DFT results

fluorinated bixbyite Y2O3(111), with 9.3 F per nm², surface Y atom (bonded to 4 O and 3 F; 1.3 Å below the surface's top heavy atom; one of 8 alike); PBEsol ΔSCF on r2SCAN+rVV10 geometries (remark: its lab check passed, but had no case like this; one of several forms of this termination; less sure for a transition metal in a compound); Y 3d5/2 BE shift from the substrate signal 1.10 eV